unsaturated bond on a Ge atom bonded to three other Ge atoms, close to the interface of HfO2 on Ge(001), 0.6 Å into the Ge from interface 1, the upper (001) face of Ge against HfO2, total charge +1, reaction: Ge-H + H on an anion → bare Ge + H2 / HISS (remark: one path at one site in one model; an end point may not be fully relaxed; may include a change elsewhere in the stack; more than one step, with one saddle converged; the path dips below its start; not checked against measurements) / Ea (forward): 2.40 eV
a Si dangling bond (backed by two O and one Si) near the interface of SiO2 on Si(001) (model 2), 0.9 Å into the amorphous SiO2 from interface 1, total charge 0, reaction: Si-F → bare Si + F in a nearby bond / RPBE (remark: one path at one site in one model; a route with other bond changes is lower; more than one step, with one saddle converged; not checked against measurements) / Ea (forward): 3.16 eV
Ge dangling bond bonded to two Si atoms and one Ge atom near the interface between SiO2 and fully relaxed Si0.25Ge0.75(001), 0.9 Å into the Si0.25Ge0.75 from interface 1, total charge 0, reaction: Ge• + H2O → Ge-OH + H / HISS (remark: one path at one site in one model; the released atom ends up bonded, not free; not checked against measurements) / Ea (forward): 1.28 eV
regular silicon–oxygen bond near the interface of SiO2 on germanium(001), 1.8 Å into the amorphous SiO2 from interface 1, total charge 0, reaction: Si-O + H2 → Si-H + H-O / r²SCAN+rVV10 (remark: one path at one site in one model; may include a change elsewhere in the stack; not checked against measurements) / Ea (forward): 2.42 eV / Ea,rev: 1.19 eV / energy change of the reaction (products minus reactants): 1.23 eV
a Ge dangling bond (backed by three Ge) near the interface of GeO2 on Ge(001), 1.5 Å into the Ge from interface 2, total charge 0, reaction: Ge• + HF → Ge-F + H / RPBE (remark: one path at one site in one model; the released atom ends up bonded, not free; not checked against measurements) / Ea (forward): 1.41 eV / Ea,rev: 0.32 eV / energy change of the reaction (products minus reactants): 1.10 eV
a regular Si-N bond near the interface of nitrided SiO2 on the polar faces of 4H-SiC, 1.6 Å into the amorphous SiO2 from interface 1, the Si face, (0001), of 4H-SiC against nitrided SiO2, total charge 0, reaction: Si-N + H2 → Si-H + H-N / HSE06 (remark: one path at one site in one model; may include a change elsewhere in the stack; not checked against measurements) / Ea (forward): 2.24 eV / Ea,rev: 1.40 eV / energy change of the reaction (products minus reactants): 0.84 eV
an N dangling bond (backed by three Ga) near the interface of Al2SiO5 on GaN(0001), 1.1 Å into the GaN from interface 2, the N face, (000-1), of GaN against Al2SiO5, total charge +1, reaction: among the atoms of N-H + H on an anion, a step that breaks N-H and O-H and forms N-H and O-H / r2SCAN (remark: one path at one site in one model; a more direct path may be much lower; the reactants have a lower arrangement; not checked against measurements) / Ea (forward): 1.74 eV
V_O near the a-SiO2/1L-MoS2 interface, 2.5 Å into the amorphous SiO2 from interface 1, total charge 0, reaction: Si-Si + NH3 → Si-NH2 + H-Si / r²SCAN+rVV10 (remark: one path at one site in one model; not checked against measurements) / Ea (forward): 1.34 eV / Ea,rev: 2.73 eV / energy change of the reaction (products minus reactants): -1.39 eV
O vacancy in the interfacial region between an amorphous Al2O3 film and the ZnO(11-20) substrate, 5.5 Å into the ZnO from interface 1, total charge +2, reaction: H in the O vacancy + H on a nearby anion → the vacancy + H2 / r2SCAN (remark: one path at one site in one model; the reactants have a lower arrangement; not checked against measurements) / Ea (forward): 1.07 eV / energy change of the reaction (products minus reactants): 0.66 eV
a Ga dangling bond (backed by three N) near the interface of SiO2 on the polar faces of Al0.25Ga0.75N, 0.6 Å into the Al0.25Ga0.75N from interface 1, the metal face, (0001), of Al0.25Ga0.75N against SiO2, total charge 0, reaction: among the atoms of Ga-H + H2O, a step that breaks Ga-H and O-H and forms Ga-O and H-H / HSE06 (remark: one path at one site in one model; a more direct path may be much lower; not checked against measurements) / Ea (forward): 1.15 eV / Ea,rev: 0.06 eV
Ge dangling bond bonded to two Si atoms and one Ge atom near the interface between SiO2 and fully relaxed Si0.75Ge0.25(001), 0.9 Å into the Si0.75Ge0.25 from interface 1, total charge 0, reaction: Ge• + H2O → Ge-OH + H / RPBE (remark: one path at one site in one model; the released atom ends up bonded, not free; not checked against measurements) / Ea (forward): 0.78 eV / Ea,rev: 0.59 eV / energy change of the reaction (products minus reactants): 0.19 eV
a regular Si-N bond near the interface of Si4O5N2 on Si(001), 0.9 Å into the Si from interface 1, total charge 0, reaction: Si-N + H2O → Si-OH + H-N / r²SCAN+rVV10 (remark: one path at one site in one model; an end point may not be fully relaxed; not checked against measurements) / Ea (forward): 3.66 eV / Ea,rev: 2.19 eV / energy change of the reaction (products minus reactants): 1.47 eV
near-interface Si-O bond in monoclinic HfO2(001) on a-SiO2, 0.6 Å into the amorphous SiO2 from interface 1, total charge 0, reaction: Si-O + NH3 → Si-NH2 + H-O / HISS (remark: one path at one site in one model; the bonds that change differ from those named; not checked against measurements) / Ea (forward): 1.82 eV / Ea,rev: 1.42 eV / energy change of the reaction (products minus reactants): 0.40 eV
a regular Al-O bond near the interface of Al2O3 on GaN(0001), 1.1 Å into the amorphous Al2O3 from interface 2, the N face, (000-1), of GaN against Al2O3, total charge 0, reaction: among the atoms of Al-O + HF, a step that breaks Al-O and O-H and forms Al-O and O-H / HSE06 (remark: one path at one site in one model; a more direct path may be much lower; not checked against measurements) / Ea (forward): 2.39 eV / Ea,rev: 2.01 eV
SiO2/Si0.5Ge0.5(001) strained to Si, Si dangling bond (backed by two Si and one Ge, a centre of the Pb family) near the interface, 0.9 Å into the Si0.5Ge0.5 from interface 1, total charge 0, reaction: Si-Cl + H2O → Si-OH + HCl / r2SCAN (remark: one path at one site in one model; not checked against measurements) / Ea (forward): 0.67 eV / Ea,rev: 0.21 eV / energy change of the reaction (products minus reactants): 0.46 eV
missing O atom near the interface of amorphous HfO2 with amorphous In3GaZn2O8, 2.0 Å into the amorphous In3GaZn2O8 from interface 2, total charge 0, reaction: the O vacancy + H2 → 2 H on its cations / r²SCAN+rVV10 (remark: one path at one site in one model; only one step of a longer route, starting from an intermediate; not checked against measurements) / Ea (forward): 0.62 eV / Ea,rev: 0.78 eV / energy change of the reaction (products minus reactants): -0.15 eV